Calculated properties

BaCoF₆ (space group R-3m); DFT (PBEsol) (remark: doubtful); ΔEf -2.6 eV/atom
Ag₃Ga₃S₃Te₂Se (space group P31m), on the lattice of In3Ga3S3Te2Se; rVV10 (remark: doubtful: a control may not isolate what it is meant to, or may not be quite as described; without LO-TO splitting); ω_max(Γ) 243 1/cm
TaRhRuCu (space group F-43m); HISS; DOS within ~0.2 eV of EF 0.436 states/eV per atom; mean magnitude of the group velocity on the Fermi surface 6.085 10⁵ m/s
Sc3Pd2Ni (space group P4/mmm); r²SCAN+rVV10; DOS within ~0.2 eV of EF 0.570 states/eV per atom
Pb₂SnSTe₂ (space group P3m1); HSE06 hybrid DFT; volume 31 Å3/atom
MoMnFeAl (space group P4mm); MACE-MPA-0 (machine-learned potential); ΔEf -0.2 eV/atom
MoRu₂ (space group P6₃/mmc); r2SCAN meta-GGA; volume 14 Å3/atom
Rb₂NaTlI₄ (space group P2/m); SevenNet-0+D3(BJ) (machine-learned potential); arithmetic mean of the Voigt and Reuss shear moduli 5.48 GPa; Young's modulus (Voigt–Reuss–Hill average) 14.45 GPa; isotropic Poisson ratio (VRH) 0.317; longitudinal wave velocity of the polycrystalline aggregate 2.165 km s⁻¹; speed of sound (shear waves, polycrystal) 1.120 km s⁻¹; ΘD (elastic) 106.5 K
ZrGe (space group Cmcm); HSE12 (remark: without LO-TO splitting); ω_max(Γ) 261 1/cm
SrCdSi (space group P63/mmc); DFT (PBEsol); DOS within ~0.2 eV of EF 0.223 states/eV per atom; arithmetic mean of the Voigt and Reuss shear moduli 34.12 GPa; Young's modulus (Voigt–Reuss–Hill average) 82.54 GPa; C11 122.3 GPa; C12 33.40 GPa; C13 27.70 GPa
B33 HfNi; WC; DOS within ~0.2 eV of EF 0.638 states/eV per atom; mean magnitude of the group velocity on the Fermi surface 3.334 10⁵ m/s
RbCs₂Bi (space group Fm-3m); DFT-LDA; arithmetic mean of the Voigt and Reuss shear moduli 4.23 GPa; Young's modulus (Voigt–Reuss–Hill average) 11.49 GPa; C11 14.06 GPa; C12 13.04 GPa; C44 11.78 GPa; isotropic Poisson ratio (VRH) 0.357
CuC₂P₃ (space group Cmcm); DFT-LDA; volume 15 Å3/atom
InGaZnO₄ (space group R3m), -3% biaxial strain in the (0001) plane; HSE06 hybrid DFT; calculated minimum direct energy gap 2.983 eV; vs experiment: unstrained InGaZnO4 (R-3m): band gap = 3.5 eV (single crystal)
MnFe₂Co (space group R-3m); HSE06 hybrid DFT; volume 13 Å3/atom
TaRu₃ (space group P6₃/mmc); DFT (PBEsol); ΔEf -0.2 eV/atom
ordered Cd₀.₂Hg₀.₈Se₀.₆Te₀.₄ (space group Imm2), +1.6% biaxial strain in the (001) plane; DFT (PBEsol); lowest Γ-point phonon frequency excluding acoustic modes (imaginary reported as negative) 17.84 1/cm
LaIBr₂ (space group Cmc2₁), -1% uniaxial strain along [100]; rVV10; E_strain 0.498 meV atom⁻¹; axial stress under uniaxial loading (tensile positive) -0.460 GPa
CdPtSn2O6 (space group Cmmm), at 1.5 GPa; r2SCAN meta-GGA; maximum first-shell bond length around tin 2.080 Å; (V − V0)/V0 -0.817 %
NiIn₂ (space group Fm-3m); HSE06 hybrid DFT; highest Γ-point phonon frequency of the simulation cell 192.3 1/cm
Ba₄Mg₂BiAsSb₂ (space group Pm); HSE06 hybrid DFT (remark: without LO-TO splitting); ω_max(Γ) 264 1/cm
SrPtH₄ (space group Immm); RPA@r²SCAN; ΔEf -0.5 eV/atom
CaNiF₆ (space group R-3), +4.5% uniaxial strain along [1-100]; DFT (PBEsol); volume 13 Å3/atom
MgZn2SeTe2 (space group P3m1), +2.4% uniaxial strain along [0001]; PET-OMAD-S (machine-learned potential); volume 28 Å3/atom
PdSe₂Br₂Cl₄ (space group P-1), at 6 GPa; rVV10; volume 23 Å3/atom
NiAs-type AlAs (space group P63/mmc), -1% uniaxial strain along [0001]; WC; DOS within ~0.2 eV of EF 0.173 states/eV per atom; mean magnitude of the group velocity on the Fermi surface 7.249 10⁵ m/s
SrCuSi (space group P6₃/mmc); DFT-LDA; DOS within ~0.2 eV of EF 0.690 states/eV per atom
PdNiAuIn (space group Pmmm); OFR2; ΔEf -0.3 eV/atom
ordered In₀.₅Al₀.₂₅Ga₀.₂₅S₀.₂₅Se₀.₇₅ (space group Cm); rMS-RPBEl (remark: doubtful: it includes the strain energy of another functional's geometry); E_mix (ref. In₂Ga₂SSe₃ and In₂Al₂SSe₃, both Cm) -6.410 meV atom⁻¹
CaIn₃ (space group Fm-3m); PET-OMAD-S (machine-learned potential); lowest Γ-point phonon frequency excluding acoustic modes (imaginary reported as negative) 80.83 1/cm
Hf3C2 (space group P-3m1), on the lattice of Sc3C2; PET-MAD-S 1.6 (machine-learned potential) (remark: doubtful: it relaxed to a cell whose proportions differ from the given one's by over 8%; without LO-TO splitting); ω_max(Γ) 545 1/cm
La4Te2Se2HF3 (space group Cm); r2SCAN meta-GGA (remark: doubtful); hole effective mass (harmonic mean over directions) 0.591 m_0